DFT results

TaNb2TiCo8 in P3m1 by SevenNet-0 (machine-learned potential) -> lowest zone-centre optic mode frequency (negative when imaginary) 55.11 cm⁻¹
trigonal Hg<sub>2</sub>MgS<sub>2</sub>Se in No. 156 by PET-OMAD-S (machine-learned potential) -> shear modulus (VRH average) 13.69 GPa, Hill Young's modulus E<sub>H</sub> 37.84 GPa, C11 78.78 GPa, C12 45.64 GPa, C13 38.86 GPa, C33 79.44 GPa
rhombohedral BaCl<sub>2</sub>F<sub>2</sub>Sr in No. 166 by PET-MAD-S 1.6 (machine-learned potential) -> lowest zone-centre optic mode frequency (negative when imaginary) 40.46 cm⁻¹
cubic barium chloride (BaCl<sub>2</sub>) in No. 225, on the lattice of SrCl2 by r²SCAN -> bulk modulus K 62 GPa; vs expt.: unstrained BaCl2 (Pnma): bulk modulus 47.2 GPa
hexagonal La-Cu-Sn compound LaCu<sub>3</sub>Sn<sub>2</sub> in No. 191 by PET-OMat-S (machine-learned potential) -> lowest zone-centre optic mode frequency (negative when imaginary) -51.59 cm⁻¹
rhombohedral hafnium vanadium nitride (Hf<sub>3</sub>V<sub>2</sub>N<sub>5</sub>) in No. 166 by GGA-PBE -> formation energy from the elements -1.40 eV/atom
GaAlNSb in Pmm2 by TPSS -> density of states at the Fermi level 0.325 states/eV per atom, mean magnitude of the group velocity on the Fermi surface 7.716 10⁵ m/s
orthorhombic Li<sub>2</sub>O<sub>5</sub>Si<sub>2</sub> in No. 37, +1% biaxial strain in the (001) plane by GLLB-SC -> average electron effective mass 0.60 m0